r2SCAN with spin–orbit coupling gives Ca2 Li3 Pa1 Se6 (space group #12) a valence-band spin splitting of 0.00 meV, a valence-band spin-splitting coefficient α of 0.00 eV Å, a SOC-induced conduction-band spin splitting of 0.00 meV and a linear spin-splitting coefficient of the conduction band of 0.00 eV Å.
r2SCAN+U gives RbPu(CO3)2 (space group C2/c) an electron occupation of the 2p subshell per carbon atom of 1.4, a centre of gravity of the occupied C 2p states with respect to the top of the valence band of -8.00 eV, an electron occupation of the 2p subshell per oxygen atom of 4.7 and a centre of gravity of the occupied O 2p states with respect to the top of the valence band of -5.19 eV.
DFT (r2SCAN) gives Cu2 Mg1 S2 (space group #164) a DOS effective mass m_d* of the conduction band of 0.20 m₀, a CB effective density of states at 300 K of 2.2e+18 per cm³, an energy separation to the next conduction band of 1.57 eV, a m_h* of 0.92 m₀, a m_dh* of 3.0 m₀ and a N_v at 300 K of 1.3e+20 per cm³.
DFT (r2SCAN) gives Ba2SrOsO6 (space group I4/m) a formation enthalpy of -2.5 eV/atom.
DFT (r2SCAN) predicts that Au1 Er2 (space group #62) has a ρ × λ (worst axis) of 29.0 ×10⁻¹⁶ Ω m².
DFT (r2SCAN) predicts that Ga1 In7 Mg4 (space group #2) has a hyperbolic window width of 0.00 eV and an average interband ε₂ between 800 and 2500 nm of 99.
DFT (r2SCAN) predicts that Dy1 Er2 Na3 S6 (space group #12) has a V/N of 22 Å³/atom.
DFT (r2SCAN) predicts that Ga2 La6 Sn1 (space group #71) has a V/N of 33 Å³/atom.
DFT (r2SCAN) gives the Mössbauer hyperfine parameters of 99Ru in Ba1 O5 Ru1 (space group #167) a Ru IS vs. Ru metal of 0.96 mm/s, an electric quadrupole interaction parameter eQV_zz for ruthenium of -1.47 mm/s, a V_zz at the Ru nucleus of -18.9 ×10²¹ V/m² and a Ru-site field-gradient asymmetry parameter of 0.01.
DFT (r2SCAN) predicts that La2 Rh12 Si7 (space group #174) has a hyperbolic window width of 0.00 eV and an average interband ε₂ between 800 and 2500 nm of 41.
DFT (r2SCAN) gives Ag3 Ga5 (space group #25) a hyperbolic window width of 0.00 eV and an average interband ε₂ between 800 and 2500 nm of 84.
r2SCAN+rVV10 gives Ba3 Bi7 Pd2 (space group #65) a bulk elastic modulus of 50 GPa.
DFT (r2SCAN) gives C2 Ca1 Ru2 (space group #70) an elastic modulus c44 of 51.7 GPa, an elastic modulus c55 of 85.0 GPa and an elastic modulus c66 of 91.1 GPa.
DFT (r2SCAN) gives Cu2 Ta1 Zn1 (space group #123) a mean atoms-in-molecules (AIM) basin volume for Ta of 15.2 Å3, a mean atoms-in-molecules (AIM) basin volume for Cu of 13.4 Å3 and a mean atoms-in-molecules (AIM) basin volume for Zn of 12.3 Å3.
DFT (r2SCAN) gives Mn1 Rh9 W2 (space group #123) a magnetic moment per atom of 0.3 μ_B/atom.
r2SCAN+U predicts that olivine lithium manganese phosphate has a bulk elastic modulus of 92 GPa.